DFT results

Task: estimate the r2SCAN meta-GGA result for a tetragonal CrTa₄(100) slab in I4/m (film 10.8 angstroms in thickness).
Answer: average nearest-neighbor distance ⟨d_NN⟩ 2.647 Å, distance between the top and bottom atomic planes of the slab 9.917 Å and minimum nearest-neighbour distance 2.547 Å

Q: What does DFT (PBEsol) give for orthorhombic CoRu₂Sc₃ in Cmmm?
A: The ΔH_f is -0.5 eV/atom.

Q: What does HSE06 hybrid DFT give for the (11-20) surface of BaHfAs2 in P63/mmc (8.0 Å film)?
A: The EA is 2.8 eV.

Q: What does DFT-LDA give for F replacing O (FO) in monoclinic Cu₂AgO₄ in C2/c (site fraction 1/16) (remark: doubtful: it includes the strain energy of another functional's geometry)?
A: The substitution energy is -1.1 eV.